When KEuPSe4 [P21/m] is calculated with DFT (PBEsol), the formation energy is -0.97 eV/atom.